First-principles data

formula; symmetry; system; method; remark; average electron effective mass [m_e]
BaSr2Ti3O9; P-3m1; -; AM05; -; 0.54
delafossite TaCuN2; -; -1.6% biaxial strain in the (10-10) plane; GLLB-SC; doubtful; 0.47
monoclinic LuCsC2O6; C2/c; -; r2SCAN+D4; -; 1.06
laurite (RuS2); -; at 9 GPa; r2SCAN; -; 0.35
monoclinic SnTi2Pb3O9; Pm; +1.5% biaxial strain in the (001) plane; LDA+U; doubtful; 0.89
monoclinic WO3; P21/c; -; revTPSS; -; 0.47
MgZn7O8; Pm; +1.6% biaxial strain in the (010) plane, other dimensions held; PBE; -; 0.17
rhombohedral PbCdSSe; R3m; -; LDA; -; 0.46
norsethite MgBaC2O6; R-3m; +1.5% biaxial strain in the (10-10) plane; PBE+D3; -; 0.98
trigonal ordered Mg0.5Zn0.5O; P3m1; +1% biaxial strain in the (10-10) plane; PBE; -; 0.25
orthorhombic AlInYN3; Imm2; -; r2SCAN; -; 0.19
cubic double perovskite NbYBa2O6; -; +0.75% uniaxial strain along [111]; PBE; doubtful; 0.70
orthorhombic InSc2YN4; Pmm2; +1% biaxial strain in the (001) plane; r2SCAN; -; 0.32
tetragonal TaInCa2O6; I4/m; on the lattice of Sr2InTaO6; LAK; -; 0.41
rhombohedral AlInSc2O6; R3; -1% biaxial strain in the (0001) plane; LDA; -; 0.47
CsPt2Se3; R-3m; -; PBE; -; 0.41
orthorhombic Zn2Mg2S3Se; Amm2; +2% biaxial strain in the (100) plane; optB88-vdW; -; 0.18
orthorhombic SnGeSi2O8; Cmm2; -; PBEsol+D3; -; 0.31
monoclinic ordered Ge2.5Si0.5N4; Pm; -1% uniaxial strain along [001]; PBE; -; 0.28
Hf3TiO8; I-42m; +2.4% uniaxial strain along [110]; r2SCAN; doubtful; 2.75
rhombohedral MoSeTe; R3m; -; PBE+D3(BJ); -; 0.49
tetragonal AlB3N4; P-4m2; -; r2SCAN; -; 0.46
LaHO2; P21/m; -4.5% biaxial strain in the (001) plane; PBEsol; -; 0.61
monoclinic ordered GeS0.2Te0.8; Cm; +2.4% biaxial strain in the (001) plane; PBEsol; doubtful: the gap is so narrow that the bands may be inverted; 0.20
alpha-PbO; P4/nmm; -; rev-vdW-DF2; -; 0.33
rhombohedral GaInO3; R-3; -0.8% biaxial strain in the (0001) plane; PBEsol; -; 0.19
cubic perovskite SnPbO3; -; -; mBJ; -; 0.31
Sc3InN4; R-3m; -; LDA; -; 0.41
monoclinic Al2Ga4P5As; Cm; +2% biaxial strain in the (001) plane, other dimensions held; PBEsol; -; 0.14
ilmenite-type SnZnO3; -; +1% biaxial strain in the (0001) plane; GLLB-SC; -; 0.24
Tl2TeCl6; Fm-3m; +1.5% biaxial strain in the (001) plane; LDA; -; 0.43
In8Te2Se5S; -; two-dimensional crystal, +3% uniaxial strain in its plane, at right angles to a shortest lattice vector, other dimensions held; PBEsol; -; 0.17